First-principles data

HfZrS4 [P2/m] by SevenNet-l3i5+D3(BJ) (machine-learned potential) → HfS2–ZrS2 mixing energy (R-3m endmembers as reference) 1.091 meV/atom